crystal	symmetry	case	theory	work function [eV]	experimental value
Ac2Ga2Te	R-3m	(10-17) surface	r2SCAN+rVV10	3.02	-
PbRhTe (100)	P2_1/c, monoclinic	-	DFT (r2SCAN)	3.92	-
TbScGe (001)	I4/mmm, tetragonal	-	DFT (r2SCAN)	2.54	-
Mn4FeAl5 (105)	P4/mmm, tetragonal	-	DFT (r2SCAN)	4.62	-
Sm2Ga2Te (0001)	R-3m, rhombohedral	-	r2SCAN+rVV10	4.78	-
CeSc2S4 (023)	Cmcm, orthorhombic	-	DFT (r2SCAN)	3.96	-
BaTh3As4	R-3m	(0001) surface	r2SCAN+rVV10	2.01	-
In2Se	P-3m1	(10-10) surface	r2SCAN+rVV10	3.84	-
Y10In3Bi3 (10-12)	P-62m, hexagonal	-	DFT (PBEsol)	3.54	-
hcp Ru	P63/mmc	(10-10) surface	DFT (r2SCAN)	4.77	work function 4.6 eV (single crystal, (10-10) face, recommended from several methods)
Zr2Zn (110)	I4/mmm, tetragonal	-	DFT (r2SCAN)	4.12	-
Au2Al3 (12-32)	P-3m1, trigonal	-	DFT (r2SCAN)	4.38	-